First-principles data

Crystal & Case & Functional & ΔE_def(sheet) [eV] \\
\hline
one Na atom on free-standing monolayer h-BN with a single B vacancy & at the transition state for passing through & r2SCAN+rVV10 & 1.16 \\